DFT results

La₂Y₃Au₄ (P2₁/c) was studied in r²SCAN, where its states at Fermi level with spin-orbit coupling equals 0.97 per eV per atom. Within r²SCAN, VRhPt (C2/m) is found to have a states at Fermi level with spin-orbit coupling of 0.57 per eV per atom and a cohesive energy with spin-orbit coupling of 5.52 eV/atom.